Calculated properties

Within DFT (LDA), a (110)-oriented surface of tetragonal Rh2ZnGe (P4/mmm, tetragonal) (6.4 Å film) (remark: doubtful: it includes the strain energy of another functional's geometry) is found to have a surface energy γ of 1.56 J/m².